DFT results

At the DFT (r2SCAN) level, diffusion of the Hf(B)-v(B) complex in zinc blende BN [F-43m] (charge state -2) shows a migration barrier for 3D percolation of 5.15 eV.
At the DFT (r2SCAN) level, interstitial vanadium diffusion in zinc blende GaAs [F-43m] (charge state +2, unpaired electrons: 3) shows a migration barrier for 3D percolation of 1.44 eV.
According to HSE06 on a learned potential's paths, Li migration by the interstitial mechanism in hexagonal Li2O2 [P63/mmc] (charge: 1, path: the easiest) has an activation energy for migration of 0.33 eV.
According to DFT (r2SCAN), Ag(i) diffusion in monoclinic HfO2 [P21/c] (charge state +1) has a migration barrier for 3D percolation of 2.57 eV.
According to DFT (r2SCAN), V migration by the vacancy mechanism in TaC [Fm-3m] (rock-salt, on Ta's site, paired with a vacancy of Ta) (remark: The lowest form has the vacancy as far from the guest as the definition allows, so they may repel, and be kept together only by the definition) has a migration barrier for 3D percolation of 4.89 eV and a highest saddle-point energy for solute jumps of 3.78 eV.
According to hybrid DFT (HSE06), W(i) diffusion in corundum Al2O3 [R-3c] (charge state +2, unpaired electrons: 2) (remark: 1 of the search's elastic bands or relaxations gave no result, which could hide a lower path) has a migration barrier along [0 0 1] of 3.82 eV.
According to DFT (r2SCAN), Ar(i) diffusion in wurtzite BeO [P63mc] (charge state 0) has a migration barrier for 3D percolation of 1.26 eV.
At the hybrid DFT (HSE06) level, In(i) diffusion in diamond-cubic C [Fd-3m] (charge state +1) (remark: In r2SCAN a form with the displaced host atom further from the guest, or the host further rearranged, lies up to 0.6 eV below the lowest compact form; At the highest saddle the closed shell isn't the lowest electronic state; If the spin changes on the way, to 2 unpaired electrons, the barrier in r2SCAN could be as low as 4.68 eV; If the spin changes on the way, to 2 unpaired electrons, the barrier in HSE06 could be as low as 4.81 eV) shows a migration barrier for 3D percolation of 4.95 eV.
According to hybrid DFT (HSE06), F migration by the interstitial mechanism in La2O3 (hexagonal, charge -1) (remark: this method missed its lab check) has an E_m in the (0 0 1) plane of 0.95 eV.
According to hybrid DFT (HSE06), diffusion of the Sn(Ga)-v(Ga) complex in wurtzite GaN [P63mc] (charge state -2) has an E_m in the (0 0 1) plane of 2.43 eV and a highest saddle-point energy for solute jumps of 1.42 eV.
According to DFT (r2SCAN), He(i) diffusion in zinc blende GaP [F-43m] (charge state 0) has a migration barrier for 3D percolation of 0.78 eV.
At the hybrid DFT (HSE06) level, Cu(i) diffusion in fluorite-type CaF2 [Fm-3m] (charge state +2, unpaired electrons: 1) shows a migration barrier for 3D percolation of 1.98 eV.
At the r²SCAN on a learned potential's paths level, Ni vacancy hopping in Ni3Sn4 [C2/m] (path: the easiest) shows an activation energy for migration of 1.21 eV.
According to DFT (r2SCAN), diffusion of the P(N)-v(N) complex in β-Si3N4 [P63/m] (charge state +1) (remark: At the highest saddle the closed shell isn't the lowest electronic state) has a migration barrier along [0 0 1] of 4.92 eV, a highest saddle-point energy for solute jumps of 2.96 eV and an E_m (3D, upper bound) of 5.11 eV.
According to HSE06 on a learned potential's paths, Ba(i) diffusion in Ba2SrAl2P4 [C2/m] (ion charge: 2, path: the easiest) has an activation energy for migration of 1.13 eV.
At the DFT (r2SCAN) level, Ar(i) diffusion in zinc blende ZnTe [F-43m] (charge state 0) shows a migration barrier for 3D percolation of 0.95 eV.
At the hybrid DFT (HSE06) level, Sb(i) diffusion in zinc blende ZnS [F-43m] (charge state +1) shows a migration barrier for 3D percolation of 0.84 eV.
According to DFT (r2SCAN), Hf(i) diffusion in rhombohedral LaAlO3 [R-3c] (charge state +2, unpaired electrons: 2) (remark: In HSE06 the form with 0 unpaired electrons is 0.05 eV lower, and its own barrier is 2.66 eV) has a migration barrier for 3D percolation of 2.29 eV.
At the DFT (r2SCAN) level, Fe(i) diffusion in zircon-type HfSiO4 [I41/amd] (charge state 0, unpaired electrons: 2) shows a migration barrier along [0 0 1] of 0.43 eV and an E_m (3D, upper bound) of 2.62 eV.
At the DFT (r2SCAN) level, V migration by the interstitial mechanism in Si [Fd-3m] (diamond-cubic, charge 0, unpaired electrons: 1) (remark: If the spin changes on the way, to 5 unpaired electrons, the barrier in r2SCAN could be as low as 1.18 eV; In HSE06 the form with 5 unpaired electrons is 0.09 eV lower, and its own barrier is 1.00 eV; If the spin changes on the way, to 3 unpaired electrons, the barrier in r2SCAN could be as low as 1.38 eV; If the spin changes on the way, to 3 unpaired electrons, the barrier in HSE06 could be as low as 1.12 eV) shows a migration barrier for 3D percolation of 1.61 eV.
According to DFT (r2SCAN), O vacancy hopping in rhombohedral LiTaO3 (charge state +2) (remark: not checked against measurements) has an activation barrier for one jump of 2.83 Å (third-shortest jump length) of 0.96 eV.
According to RPA+ on HSE06's orbitals, diffusion of the Ta(Ti)-v(Ti) complex in rutile TiO2 (charge state -3) (remark: this method missed its lab check) has a migration barrier along [0 0 1] of 2.25 eV.
At the r²SCAN on a learned potential's paths level, Ni vacancy hopping in Sc3Ni8Rh [R3m] (path: the easiest) shows an activation energy for migration of 1.09 eV.
According to RPA+ on HSE06's orbitals, Al(i) diffusion in α-quartz GeO2 (charge state +3) (remark: this method missed its lab check) has a migration barrier along [0 0 1] of 0.40 eV.
At the HSE06 on a learned potential's paths level, Zn(i) diffusion in Zn2TeSe [P-4m2] (ion charge: 2, path: the easiest) shows an activation energy for migration of 0.25 eV.
At the DFT (r2SCAN) level, Ni(i) diffusion in monoclinic ZrO2 [P21/c] (charge state 0) shows an E_m in the (1 0 0) plane of 1.69 eV and an E_m (3D, upper bound) of 2.91 eV.
According to DFT (r2SCAN), Mn(i) diffusion in 4H-SiC [P63mc] (charge state +2, unpaired electrons: 5) has an E_m in the (0 0 1) plane of 2.34 eV and an E_m (3D, upper bound) of 2.55 eV.
At the DFT (r2SCAN) level, He(i) diffusion in zinc blende CdTe (charge state 0) (remark: this method missed its lab check) shows a migration energy E_m for 3D transport of 0.41 eV.
According to hybrid DFT (HSE06), Sb(i) diffusion in zinc blende AlAs [F-43m] (charge state -1) (remark: In r2SCAN a form with the displaced host atom further from the guest, or the host further rearranged, lies up to 0.6 eV below the lowest compact form) has a migration barrier for 3D percolation of 0.74 eV.
According to r²SCAN on a learned potential's paths, S(i) diffusion in spinel NiRh2S4 (path: the easiest) has an activation energy for migration of 0.49 eV.
According to hybrid DFT (HSE06), Mo(i) diffusion in zinc blende InP (charge state +1, unpaired electrons: 5) (remark: The test that the top is a first-order saddle didn't settle) has a migration energy E_m for 3D transport of 1.03 eV.
According to HSE06 on a learned potential's paths, Se migration by the vacancy mechanism in rock-salt BaSe [Fm-3m] (charge: -2, path: the easiest) has an activation energy for migration of 1.50 eV.